With MACE-MPA-0 (machine-learned potential), we obtain for In2YKCl6 (space group R3, rhombohedral) (under +3% shear between [1-100] and [0001]) an E_strained − E_unstrained of 0.471 meV/atom and a shear stress component of 0.145 GPa.

With MACE-MPA-0 (machine-learned potential), we obtain for Cr4CoNiB4 (space group Pmmm) (+2% biaxial strain in the (100) plane) an E_strained − E_unstrained of 9.532 meV/atom and a direction-averaged in-plane stress σ_ip (positive for tension) of 8.368 GPa.

Calculations on Ni2Pt2CoFe3 (space group Pmmm, orthorhombic) (-0.75% strain applied along the [100] axis) with EAM (force field) yield an E_strained − E_unstrained of 0.123 meV/atom and an applied uniaxial stress (σ > 0 for tension) of -0.457 GPa.

Calculations on In6N5As (space group P31m, trigonal) (uniaxial ε_[11-20] = -2.4%, ε_⊥ = 0) with BEEF-vdW yield an E_strained − E_unstrained of 5.447 meV/atom and an applied uniaxial stress (σ > 0 for tension) of -3.930 GPa.